{"formula": "NiPdGeSi", "sg": "Pm", "case": "under uniaxial strain of -1% in the [100] direction", "xc": "DFT (r2SCAN)", "lattice parameter a [Å]": 5.419, "b lattice parameter [Å]": 3.455, "lattice constant c [Å]": 11.98, "density [g cm⁻³]": 7.874, "⟨dNN⟩ [Å]": 2.362, "shortest bond length from Pd to its first coordination sphere [Å]": 2.379}
{"formula": "dhcp La", "sg": "P63/mmc", "xc": "DFT-LDA", "remark": "doubtful", "⟨vF⟩ [10⁵ m/s]": 2.490}